| Crystal | Case | Theory | Remark | Result |
|---|---|---|---|---|
| clean Ru(0001) surface | bis(ethylcyclopentadienyl)ruthenium adsorbed on a full inhibitor layer of octylphosphonic acid (bound by OctPO3H2 → PC8H18O3* + ½ H2; 5.7 per nm²), less one molecule per cell,, supercell area 1.57 nm², p_gas = 10 Pa | transition-state theory on r2SCAN+rVV10 | not checked against measurements; the reference layer relaxed to a lower form; with estimated vibrations | log10 of the equilibrium fractional coverage by the intact molecule, ignoring reactions (250 °C) -9.2 |
| clean W(110) surface | reaction ZrCp(NMe2)3 → C11H22N3Zr* + H* (by C-H scission; ZrCp(NMe2)3 = (cyclopentadienyl)tris(dimethylamido)zirconium) at a full inhibitor layer of (dimethylamino)trimethylsilane (bound by SiMe3(NMe2) → SiC5H14N* + ½ H2; 2.0 per nm²), less one molecule per cell,, lateral cell area: 1.48 nm² | r2SCAN+rVV10 | not checked against measurements; an unconfirmed saddle | transition-state energy (relative to the separated reactants) -1.86 eV; activation barrier (from the adsorbed state) 0.30 eV; shift of the transition-state energy by the inhibitor (inhibited less uninhibited surface, each at its best site) 1.66 eV |
| clean Cu(111) surface | dicarbonyl(cyclopentadienyl)cobalt adsorbed on a full inhibitor layer of acetic acid (bound by AcOH → C2H3O2* + ½ H2; 6.7 per nm²), less one molecule per cell,, lateral cell area: 1.48 nm² | rev-vdW-DF2//r2SCAN+rVV10 | not checked against measurements | molecular adsorption energy (negative if bound) -0.55 eV |
| model of the native oxide film on cobalt, wurtzite CoO(0001) with bridging OH at a surface density of 5.7 nm⁻² | reaction Ru(acac)2(CO)2 → RuC12H14O6* (in which the surface's O-H bond parts; Ru(acac)2(CO)2 = bis(acetylacetonato)dicarbonylruthenium), lateral cell area: 1.40 nm² | optB88-vdW//r2SCAN+rVV10 | r2SCAN+rVV10 missed its lab check on barriers; a lower, reacted state exists; this method nearly closes the oxide's gap | activation barrier (from the adsorbed state) 0.85 eV |
| methylated a-SiO2 (SiOCH model) with 2.8 Si-CH3 and 1.4 OH per nm² | reaction O-H* + NiCp2 → O-Ni(C5H5)* + CpH (NiCp2 = bis(cyclopentadienyl)nickel), supercell area 1.45 nm², p_gas = 10 Pa | transition-state theory on r2SCAN+rVV10 | this method missed its lab check on sticking probabilities; one patch of a glass that a learned potential made; the slab may have a lower form | Arrhenius activation energy of the reaction from the adsorbed state (250 °C) 0.75 eV; log10 of the prefactor of the reaction from the adsorbed state in s⁻¹ (250 °C) 11.9; log10 of the rate constant of the reaction from the adsorbed state in s⁻¹ (250 °C) 4.7; log10 of the reverse rate constant in s⁻¹ (250 °C) 9.3; log10 of the reaction probability per collision (250 °C) -6.7 |
| model native oxide of copper, Cu2O(100) with 5.6 bridging OH per nm², holding the surface product of O-H* + MoOF4 → O-MoOF3* + HF | reaction MoOF3* + H2 → MoHOF2* + HF, lateral cell area: 1.43 nm² | HSE06-D3(BJ)//r2SCAN+rVV10 | not checked against measurements; its electronic state is in doubt; the precursor's own reaction is doubtful | activation barrier (from the adsorbed state) 1.05 eV; transition-state energy (relative to the separated reactants) 0.93 eV; reaction energy (from the separated reactants to the adsorbed products) 0.68 eV; reaction energy (from the separated reactants to the separated products) 1.16 eV; desorption energy of the gaseous product 0.48 eV |
| bare tetragonal W2N(001), β-Mo2N-type | MoO2Cl2 adsorbed on a full inhibitor layer of (dimethylamino)trimethylsilane (bound by SiMe3(NMe2) → SiC5H14N* + ½ H2; 2.0 per nm²), less one molecule per cell,, lateral cell area: 1.46 nm² | transition-state theory on optB88-vdW//r2SCAN+rVV10 | not checked against measurements; a better pose may have been missed; its electronic state is in doubt; the slab has a lower form; with estimated vibrations | Arrhenius activation energy of molecular desorption (400 °C) 5.10 eV; log10 of the rate constant of molecular desorption in s⁻¹ (250 °C) -29.7; log10 of the rate constant of molecular desorption in s⁻¹ (400 °C) -18.7; log10 of the rate constant of molecular desorption in s⁻¹ (550 °C) -11.8 |
| amorphous MoO3, OH coverage 4.1 nm⁻² (native MoOx model) | reaction Ru(EtCp)2 → C14H17Ru* + H* (by C-H scission; Ru(EtCp)2 = bis(ethylcyclopentadienyl)ruthenium) at a full inhibitor layer of pyridine (bound by pyridine → C5H4N* + H*; 2.0 per nm²), supercell area 1.46 nm², p_gas = 10 Pa | transition-state theory on r2SCAN+rVV10 | not checked against measurements; a higher saddle may lie on the way; a structure isn't fully relaxed; from a constrained structure, not a true saddle; its electronic state is in doubt; one patch of a glass that a learned potential made; with estimated vibrations | log10 of the prefactor of the reaction from the adsorbed state in s⁻¹ (250 °C) 13.6; log10 of the rate constant of the reaction from the adsorbed state in s⁻¹ (250 °C) -22.3 |
| amorphous Ta2O5 with 4.7 OH per nm², carrying the product of Mo(cht)(CO)3 → Mo(cht)(CO)2* + CO | reaction Mo(cht)(CO)2* + H2 → MoH(CO)2(cht·H)* (with further changes of bonds), 1.27 nm² cell, gas at 10 Pa | transition-state theory on HSE06-D3(BJ)//r2SCAN+rVV10 | not checked against measurements; a higher saddle may lie on the way; one patch of a glass that a learned potential made; other bonds change too; the product can fall back, so it assumes a further step that takes 1 s; the slab has a lower form | log10 of the net rate per site in s⁻¹, ignoring competing reactions (150 °C) -15.4; log10 of the net rate per site in s⁻¹, ignoring competing reactions (250 °C) -14.6; log10 of the net rate per site in s⁻¹, ignoring competing reactions (350 °C) -14.0; log10 of the net rate per site in s⁻¹, ignoring competing reactions (450 °C) -13.6 |
| a-HfO2 with an OH site density of 6.7 sites/nm² | reaction O-H* + HfCpCl3 → O-HfCl3* + CpH (HfCpCl3 = trichloro(cyclopentadienyl)hafnium) at a full inhibitor layer of acetylacetone (enol) (bound by Hacac + OH* → C5H7O2* + H2O; 3.3 per nm²), supercell area 1.19 nm², p_gas = 10 Pa | transition-state theory on rev-vdW-DF2//r2SCAN+rVV10 | not checked against measurements; a surface atom is drawn up, over an unknown barrier; an unconfirmed saddle; one patch of a glass that a learned potential made; with estimated vibrations | log10 of the net rate per site in s⁻¹, ignoring competing reactions (150 °C) -22.1; log10 of the net rate per site in s⁻¹, ignoring competing reactions (250 °C) -18.3; log10 of the net rate per site in s⁻¹, ignoring competing reactions (350 °C) -15.6 |
| a-Al2O3 with an OH site density of 7.2 sites/nm² | reaction MoCl5 → MoCl4* + Cl* at a full inhibitor layer of benzoic acid (bound by PhCOOH + OH* → C7H5O2* + H2O; 4.5 per nm²), less one molecule per cell,, supercell area 1.11 nm², p_gas = 10 Pa | transition-state theory on optB88-vdW//r2SCAN+rVV10 | not checked against measurements; a product has no bond to the surface, and might desorb; a surface atom is drawn up, over an unknown barrier; from a constrained structure, not a true saddle; one patch of a glass that a learned potential made; the product can fall back, so it assumes a further step that takes 1 s; the slab has a lower form; with estimated vibrations | log10 of the net rate per site in s⁻¹, ignoring competing reactions (250 °C) -5.8; log10 of the net rate per site in s⁻¹, ignoring competing reactions (400 °C) -6.0; log10 of the net rate per site in s⁻¹, ignoring competing reactions (550 °C) -7.3 |
| clean TiN (100) facet | reaction MoCl5 → MoCl5* (between the inhibitors) at a full inhibitor layer of 1,2-ethanedithiol (bound by ethanedithiol → C2H5S2* + ½ H2; 3.4 per nm²), lateral cell area: 1.78 nm² | r2SCAN+rVV10 | not checked against measurements; its electronic state is in doubt; the adsorbed precursor is ionized, so this holds only at about one per cell; the inhibitors move aside, over an unknown barrier; the reference layer relaxed to a lower form; the top may be a constrained point on the way into the layer | activation barrier (from the adsorbed state) 0.41 eV |